Crystal; System; Theory; Remark; Atom-projected weight of Tc at the conduction band edge EC [%]; Minority-spin CBM minus majority-spin CBM [eV]
2H-MoTe2 (P63/mmc) with a substitutional Tc_Mo density of 5.4×10²⁰ cm⁻³ (4.17% of the Mo sublattice); layered bulk, q = 0 dopants in a periodic supercell, cell fixed at the host r2SCAN+rVV10 lattice, dopant site mm2, spin-orbit coupling not included; LAK on r2SCAN+rVV10 geometries; "not checked against measurements; another form is close in energy, and other methods may prefer it"; 6.5; 0.030